First-principles data

With HSE06 hybrid DFT, we obtain for interstitial Cu in Si2CN4 (Aea2) a distance from the Cu atom to its nearest neighbour, N (charge +2) of 2.02 Å, a distance from the Cu atom to its nearest neighbour, N (charge +1) of 2.09 Å, a distance from the Cu atom to its nearest neighbour, C (charge -1) of 1.81 Å, a distance from the Cu atom to its nearest neighbour, C (charge -2) of 1.91 Å and a distance from the Cu atom to its nearest neighbour, C (charge -3) of 1.88 Å.